| Formula | Symmetry | Case | experiment | Method | Remark | Result |
|---|---|---|---|---|---|---|
| (001)-oriented C3 Hf2 Ta1 surface | I4/mmm, tetragonal | 20.4-Å-thick slab | - | PBE | doubtful: it includes the strain energy of another functional's geometry | specific surface energy 1.70 J/m² |
| S1 Zn1 | - | (101̄0)-oriented slab, ca. 10 Å thick, outermost sulfur exchanged for tellurium | - | LDA | - | VBM depth below vacuum 4.67 eV |
| (110)-oriented Au1 Co1 Zn2 surface | P4/mmm, tetragonal | 4.4-Å-thick slab | - | PBE | - | work function φ 4.50 eV |
| alpha-cristobalite SiO2 | P43212 | (001) surface, 5.3 Å film | SiO2 (amorphous): ionisation energy = 9.4 eV | PBE | - | VBM depth below vacuum 7.58 eV |
| dwornikite (H₂NiSO₅) | - | neutral nickel interstitial (Niᵢ), pure-element reservoirs, 36-atom supercell | - | PBE | - | E_form 3.16 eV |
| Hf2 S1 | P6₃/mmc, hexagonal | biaxially strained by -0.8% in the (0001) plane | - | PBEsol | - | DOS near E_F (about ±0.4 eV) 0.438 states/eV per atom |
| (100)-oriented Ni1 Pt1 Si2 surface | Pmn2₁, orthorhombic | 7.0-Å-thick slab | - | r²SCAN | - | work function φ 4.93 eV |
| (001)-oriented rock-salt AgCl surface | Fm3̄m, cubic | 16.3-Å-thick slab | bulk AgCl (Fm-3m): smallest direct gap = 5.15 eV | PBE0@PBE | - | computed E_g^dir 4.575 eV |
| CaPd2As2 | I4/mmm | (100) surface, 4.3 Å film | - | PBEsol | - | specific surface energy 0.84 J/m² |
| (100)-oriented As1 In3 P2 surface | I4̄m2, tetragonal | 4.3-Å-thick slab | - | PBE | - | electron affinity 3.60 eV |
| MoRh | P-6m2 | (11-20) surface, 4.1 Å film | - | PBE | - | work function φ 4.54 eV |
| In2NCl | Pmn21 | - | - | LDA | - | reciprocal of the direction-averaged inverse hole effective mass 0.590 mₑ |
| Ga1 Sb1 Se2 Te1 | C2/m, monoclinic | 2D sheet, 1-layer | - | vdW-DF-C09 | - | work function φ 5.41 eV |
| Ge1 Si1 W1 | - | (110)-oriented slab, with a thickness of about 14 Å | - | LDA | - | electronic DOS g(E_F) 0.633 states/eV per atom |
| I1 O1 Y1 | P4/nmm, tetragonal | 2D sheet, 1-layer | - | PBEsol | - | VBM depth below vacuum 6.28 eV |
| Ge1 Pd2 Si1 | P2₁/m, monoclinic | - | - | PBEsol | - | E_f -0.56 eV atom⁻¹ |